Calculated properties

## clean Pt(111), C atom (in C2H5Ga; bonded to 2 H, C and Ga) of reacted GaEt3 (split into C2H5Ga (on Pt) and 2 × C2H5 (on Pt)), areal coverage of 0.94 per square nanometer
RPBE ΔSCF on r2SCAN+rVV10 geometries results
remark: its lab check passed, but had no case like this; other products may be lower
C 1s binding energy (referenced to the Fermi level, calibrated to one measured line): 283.78 eV

## reaction Al(CH3CH(CH2)CH3)3* → Al(CH3CH(CH2)CH3)2* + CH3CH(CH2)CH3* on Al-terminated θ-CuAl2(001) precovered with 1.1 iPr-amd per nm², 1.83 nm² cell, iPr-amd: N,N'-diisopropylacetamidinate
optB88-vdW//rev-vdW-DF2 results
remark: the same calculation in rev-vdW-DF2 missed its lab check on clean surfaces' barriers; an adsorbed state may be short-lived; the layer rearranges into a higher form than its reference, and a lower one may exist; the barrier may be far too high, as the top wasn't joined to the reactant; no saddle, as the path falls straight to the products
ΔE<sub>max</sub> of the proposed path vs. adsorbed reactant: 0.64 eV

## aqueous conversion of [Ag(C10H12N2O8)(H2O)]³⁻ (roughly trigonal bipyramidal, singlet, ligand bound by 2 amine N and 2 carboxyl O) to [Ag(C10H12N2O8)]³⁻ (trigonal bipyramidal, singlet, ligand bound by 2 amine N and 3 carboxyl O), balanced by liquid water; ligand, in any protonation state: ethylenediaminetetraacetate
LC-ωPBE-D3(BJ)/SMD//B3LYP-D4 with no outer waters results
remark: not checked against measurements
standard Gibbs free energy change at 25 °C: -6.7 kJ mol⁻¹

## hexagonal WC in P-6m2, In diffusion via vacancies, substitutional on the W site, paired with a W vacancy, chemical potentials limited by the elemental phases or spontaneous vacancy formation, competing compounds neglected
PBEsol on r2SCAN geometries results
remark: the same calculation in r2SCAN missed its lab check; diffusion in real samples may be far faster
diffusion activation energy at the equilibrium vacancy concentration under W-rich conditions: 10.12 eV
diffusion activation energy at the equilibrium vacancy concentration under C-rich conditions: 9.63 eV

## single N atom adsorbed on clean RuAl(110)
rev-vdW-DF2 results
remark: not checked against measurements
adatom adsorption energy, E<sub>ads</sub> = E(slab+atom) − E(slab) − E(atom): -6.035 eV

## clean Ta(110), F atom (in F3Si; bonded to Si, and to Ta of the surface; one of 2 alike) of reacted SiF4 (split into F3Si (on Ta) and F (on Ta)), areal coverage of 0.81 per square nanometer
RPBE ΔSCF on r2SCAN+rVV10 geometries results
remark: not checked against measurements; other products may be lower
F 1s binding energy shift relative to F bonded to Si in gas-phase SiF<sub>4</sub> (work function of the adsorbate-free surface added): -3.91 eV

## reaction Ir(CH2CHCHCH2)(Cp)* → Ir(CH2CHCHCH2)* + (Cp)* on Ir(111) precovered with 1.9 (Cp) per nm², A = 1.61 nm²
harmonic transition-state theory on optB88-vdW//rev-vdW-DF2 results
remark: the same calculation in rev-vdW-DF2 missed its lab check on clean surfaces' barriers; the layer has a lower arrangement that the search missed; any barrier to entering the layer is left out; DFT didn't follow the whole path; may be too fast, as any rise to the separated fragments isn't counted
log₁₀ of the reaction probability per gas-surface collision at 300 °C, without blocking by the layer: -3.7

## zinc-blende SiGe in F-43m, P on Ge's site next to Sb on Si's site, an ordered alloy, charge +1, spin 1/2, about C3v symmetry, nucleus: P with 3 Si at 2.29 Å and 1 Sb at 2.76 Å, part of the defect and with the most spin
HSE06 hybrid DFT results
remark: the isotropic part lacks core polarization
eigenvalue of A(³¹P) closest to zero: 471 MHz
³¹P principal hyperfine coupling constant (intermediate in magnitude): 471 MHz
strongest principal phosphorus-31 hyperfine coupling: 714 MHz

## low-cristobalite SiO<sub>2</sub>(101) (single-silanol coverage: 4.9 nm⁻²), band of the Si-O stretch of OH bonded to Hf and Si (one mode per cell) at the reacting site before the step O-HfI3* + H → O-HfI2* + HI (earlier: HfI4 binds at O-H and loses I as HI), simulation cell of 1.6 nm²
DFT (PBEsol) results
remark: such values missed their lab check in r2SCAN+rVV10; less sure, as it couples to atoms that were held
harmonic vibrational wavenumber ν̃: 796 1/cm

## rocksalt MgO with 4 Ga_Mg and 2 V_Mg per 16 f.u., lowest-energy config. found, stress = 0, SG C2/m
r2SCAN+rVV10 results
remark: not checked against measurements
effective number of nearest neighbors around Ga: 5.6
maximum displacement of gallium atoms from their ideal sites: 0.07 Å
maximum displacement of oxygen atoms from their ideal sites: 0.22 Å

## cubic Ge in Fd-3m, S replacing Ge at a full screw dislocation, Burgers vector 1/2⟨110⟩, line along ⟨110⟩, core structure: glide set, reconstructed with a double period, one defect per 16.1 Å of line
r2SCAN meta-GGA results
d<sub>NN</sub>(S) at the dislocation core, q = 0: 2.31 Å
Löwdin Q(S), core site, charge state 0: -0.26 e
distance of the lowest-energy site from the dislocation core centre, charge state 0: 0.9 Å
excess Voronoi volume of its most stable site in the clean dislocation core, for charge state 0: 5.5 %

## OH-terminated amorphous InGaZnO<sub>4</sub> (6.9 OH nm⁻²), band of the bend of OH bonded to Ga (mixed with the bend of OH bonded to Ga and In; bend of OH bonded to two Zn; one mode per cell) at the reacting site after the step O-AlCl2* + H2O → O-AlCl(OH)* + HCl (earlier: AlCl3 monomer binds at O-H and loses Cl as HCl), simulation cell of 1.2 nm²
rev-vdW-DF2 results
remark: such values missed their lab check in r2SCAN+rVV10; one small patch, and a learned potential made the glass; the product may have lower forms
harmonic vibrational wavenumber ν̃: 900 1/cm